crystal; space group; system; functional; result
GaNbO₄ (gallium orthoniobate); I4₁md; (110) facet, 7.0 Å thick film; HSEsol; ionization energy 9.0 eV
intermetallic Ru₂Pt₃(101̄1); R3̄m; 9.4 Å thick film; HSEsol; mean density of states in a window of roughly ±0.2 eV centred on EF 0.967 states/eV per atom